formula	case	method	remark	result
underdense amorphous InGaZnO₄ of density 4.75 g/cm³	O atom (of a hydroxyl; neighbours Ga at 1.96 Å (which has 3 O), Ga at 2.17 Å (5 O), In at 2.22 Å (5 O); H at 1.002 Å; 1.0 Å from the defect) at an O vacancy holding two H (charge +2; as one H on metal and a hydroxyl; the missing O was bonded to 1 Ga and 2 Zn; nearest metals Ga at 1.8 Å, Zn at 2.5 Å, Zn at 2.8 Å, In at 3.1 Å and Ga at 3.7 Å)	r²SCAN ΔSCF	a learned potential made the glass; without the cell's charged background, about 0.2 eV higher per unit of positive charge	ΔBE(O 1s) relative to the O mean in the defect-free film 2.10 eV
adsorbate-free Mo(110)	O atom (in CH3OS; bonded to S, and to Mo of the surface) of reacted MeSO3H (split into CH3OS (on Mo), O (on Mo) and OH (on Mo)), surface coverage 0.89 nm⁻²	r²SCAN ΔSCF on r²SCAN+rVV10 geometries	not checked against measurements; other products may be lower	core-level O 1s binding-energy shift (relative to O bonded to S in gaseous MeSO3H, after adding the adsorbate-free surface's work function) -3.24 eV; initial-state part of the O 1s shift (relative to O bonded to S in gaseous MeSO3H, after adding the adsorbate-free surface's work function) 0.86 eV; final-state (screening) part of the O 1s shift (relative to O bonded to S in gaseous MeSO3H, after adding the adsorbate-free surface's work function) -4.10 eV
α-cristobalite SiO2(101) with 4.9 single silanols per nm²	O atom (in C9H17N2O3Zr; bonded to H and O; accepting an H bond from O, donating an H bond to O) of the adsorbed product of the step O-Zr(C5H5)(NMe2)2* + O3 → O-Zr(C5H5)(NMe2)(NMeCH2-OOOH)* (earlier: ZrCp(NMe2)3 binds at O-H and loses NMe2 as HNMe2), coverage 0.61 per nm²	HSE06 ΔSCF on r²SCAN+rVV10 geometries	not checked against measurements; the product may have lower forms; less sure, as electrons probably drifted into a level that the hole pulls down	O 1s binding energy minus that of O bonded to O in gaseous O₃ -2.50 eV
hydroxylated monoclinic HfO2(-111), with 2.3 terminal OH and 2.3 bridging OH per nm²	O atom (in C2H7HfNO; bonded to H and Hf) of the adsorbed product of the step (O)2Hf(NMe2)2* + H2O → (O)2Hf(NMe2)(OH)* + HNMe2 (earlier: Hf(NMe2)4 binds at O-H and loses NMe2 as HNMe2, then the grafted group loses NMe2 as HNMe2 to another O-H), coverage 0.76 per nm²	r²SCAN ΔSCF on r²SCAN+rVV10 geometries	not checked against measurements; the product may have lower forms	E_B(O 1s) − E_B(O 1s of O bonded to 2 H in gas-phase H₂O) -3.27 eV; initial-state O 1s chemical shift referenced to O bonded to 2 H atoms in the free H₂O molecule -0.39 eV; screening contribution to the O 1s binding energy shift with respect to O bound to 2 H atoms in gaseous H₂O -2.88 eV
amorphous In-Ga-Zn oxide (In:Ga:Zn = 3:1:2)	O atom (neighbours Zn at 1.98 Å (which has 4 O), Zn at 1.99 Å (5 O), In at 2.12 Å (6 O), In at 2.26 Å (5 O)), defect-free, quenched sample 6	LAK ΔSCF on r²SCAN geometries	not checked against measurements; a learned potential made the glass	ΔBE(O 1s) relative to the O mean in the defect-free film 0.00 eV
SiO₂/Si(110) stack	O atom (bonded to 1 H at 0.96 Å and 1 Si at 1.61 Å with an angle of 123°; 5.7 Å into the amorphous SiO2 from the interface) in a stack	PBEsol ΔSCF on HSE06 geometries	atoms' shifts narrowly missed their lab check; one small model of the interface	O 1s core-level shift with respect to the mean binding energy in the a-SiO₂ interior 0.25 eV; O 1s binding energy shift without final-state screening, measured from the average line inside the amorphous SiO₂ -0.27 eV; final-state (relaxation) component of the O 1s chemical shift referenced to the mean peak position inside the amorphous SiO₂ 0.52 eV
HfO₂ with an interfacial layer of SiO₂ on Si₀.₇₅Ge₀.₂₅(001) strained to match silicon	O atom (bonded to 2 Si at 1.61 to 1.65 Å with an angle of 148°; 2.2 Å from the defect's centre; 1.1 Å into the amorphous SiO2 from the Si0.75Ge0.25/SiO2 interface at the channel's upper face) at an O vacancy (charge 0; at the Si0.75Ge0.25/SiO2 interface at the channel's upper face) in a stack	PBEsol ΔSCF on HSE06 geometries	atoms' shifts narrowly missed their lab check; one small model of the interface; the alloy is an ordered stand-in	defect-induced shift in the O 1s binding energy of the same atom -0.09 eV; O 1s ΔBE, initial-state part (with defect minus without, same atom) 0.11 eV; final-state term of ΔE_B(O 1s) relative to the same atom in the defect-free model -0.20 eV
HfO₂/SiO₂/Si(110)	O atom (bonded to 1 Si at 1.64 Å and 2 Hf at 2.11 to 2.20 Å; at the SiO2/HfO2 interface nearest the channel's lower face) in a stack	r²SCAN ΔSCF on HSE06 geometries	atoms' shifts narrowly missed their lab check; one small model of the interface	O 1s binding energy shift with respect to the average peak position within the amorphous SiO₂ on the upper surface of the channel -0.46 eV